DFT results

Q³ α-cristobalite SiO2(101) surface (4.9 SiOH nm⁻²), band of the bend of OH bonded to Hf (mixed with the bend of OH bonded to Hf and Si; one mode per cell) at the reacting site after the step Hf-O-H* + Zr(NMe2)4 → Hf-O-Zr(NMe2)3* + HNMe2 (earlier: HfCl4 binds at O-H and loses Cl as HCl, then H2O replaces the grafted group's Cl with OH, releasing HCl (three times)), 1.6 nm² supercell; r2SCAN+rVV10 (remark: the product may have lower forms; less sure, as it couples to atoms that were held); share of the named motion in the band: 46 %
amorphous InGaZnO4 with 6.9 OH per nm², band of the skeletal bend at C bonded to three C and N (mixed with the rock of CH3 bonded to C; the 2nd highest in wavenumber of 3 such; one mode per cell) at the reacting site before the step O-H* + O-SiH2(NHtBu)* → (O)2SiH2* + tBuNH2 (earlier: SiH2(NHtBu)2 binds at O-H and loses NHtBu as tBuNH2), 1.2 nm² cell; r2SCAN+rVV10 (remark: one small patch, and a learned potential made the glass); share of the named motion in the band: 46 %
hydroxylated α-Al2O3(0001) with a bridging OH density of 15.3 nm⁻², band of the wag of SiH2 bonded to Cl and O (mixed with the scissor of SiH2 bonded to Cl and O; one mode per cell) at the reacting site after the step O-H* + SiH2Cl2 → O-SiH2Cl* + HCl, 1.4 nm² supercell; r2SCAN+rVV10 (remark: the product may have lower forms); share of the named motion in the band: 45 %
Si(100)-(2×1), with one H on each dimer atom, band of the skeletal bend at CH bonded to two C and Hf (mixed with the antisymmetric Hf-C stretch of CH bonded to two C and Hf; skeletal bend at C bonded to three C and Hf; the 3rd highest in wavenumber of 3 such; one mode per cell) at the reacting site after the step Si-H* + Hf(MeCp)2Me(OMe) → Si-Hf(MeCp)2(OMe)* + CH4, 1.2 nm² cell; r2SCAN+rVV10 (remark: the product may have lower forms); share of the named motion in the band: 33 %
bare molybdenum (110) substrate, band of the rock of CH3 bonded to Mo and Si (mixed with the rock of CH3 bonded to Si; the higher in wavenumber of 2 such; one mode per cell) at the reacting site before the step F* + SiMe3* → SiMe3F (earlier: SiMe3F dissociates at its bond to F), 1.1 nm² supercell; r2SCAN+rVV10; share of the named motion in the band: 61 %
bare (0001) surface of hexagonal La2O3, band of the rock of CH3 bonded to N (mixed with the skeletal bend at N bonded to two C and two La; the 4th highest in wavenumber of 4 such; one mode per cell) at the reacting site after the step SiMe3(NMe2) → SiMe3* + NMe2*, 1.2 nm² supercell; r2SCAN+rVV10 (remark: the product may have lower forms); share of the named motion in the band: 39 %
bare rhodium (111) substrate, band of the skeletal bend at Mo bonded to five F and three Rh (mixed with the skeletal bend at Rh bonded to F and 9 Rh; skeletal bend at Rh bonded to F, Mo and 9 Rh; the lower in wavenumber of 2 such; one mode per cell) at the reacting site after the step MoF6 → MoF5* + F*, 1.0 nm² supercell; r2SCAN+rVV10 (remark: the product may have lower forms); share of the named motion in the band: 56 %
bare aluminum (111) substrate, band of the antisymmetric deformation of CH3 bonded to C (5 modes per cell) at the reacting site after the step Ru(dmbd)(CO)3 → Ru(dmbd)(CO)2* + CO* (dmbd = 2,3-dimethylbutadiene), 1.1 nm² supercell; r2SCAN+rVV10 (remark: the product may have lower forms); share of the named motion in the band: 68 %
AlN(10-10), with one NH2 on each top Al and one H on each top N, band of the Al-N stretch of NH2 bonded to Al and Hf (one mode per cell) at the reacting site after the step N-H* + Hf(NEtMe)4 → N-Hf(NEtMe)3* + HNEtMe, 0.9 nm² cell; r2SCAN+rVV10 (remark: noisy force constants; the product may have lower forms); share of the named motion in the band: 76 %
pristine TiN(100), band of the Ti-Cl stretch of Cl bonded to Ti (one mode per cell) at the reacting site after the step HfCl4 → HfCl3* + Cl*, 1.2 nm² supercell; r2SCAN+rVV10 (remark: the product may have lower forms; less sure, as it couples to atoms that were held); share of the named motion in the band: 77 %
OH-covered monoclinic HfO2(-111) (2.3 terminal OH nm⁻², 2.3 bridging OH nm⁻²), band of the bend of CH bonded to two C and Ru (mixed with the C-C stretch of CH bonded to two C and Ru; the 3rd highest in wavenumber of 4 such; 3 modes per cell) at the reacting site after the step O-H* + Ru(EtCp)(dmpd) → O-Ru(EtCp)* + Hdmpd (dmpd = 2,4-dimethylpentadienyl), 1.3 nm² supercell; r2SCAN+rVV10 (remark: the product may have lower forms); share of the named motion in the band: 62 %